Simulation summary

rev-vdW-DF2 gives pyrite-type MnS2 a lattice parameter along the a axis of 5.502 Å. In experiments on it, a = 6.102 Å (pyrite, 293 K).